DFT results

## amorphous InGaZnO4 of low density (5.24 g/cm³), O atom (bonded to 2 In and 2 Zn at 1.92 to 2.42 Å), defect-free, quenched sample 1
HSE06 on r2SCAN geometries results
remark: such values missed their lab check; a learned potential made the glass
¹⁷O NMR quadrupolar coupling parameter C_Q: -3.40 MHz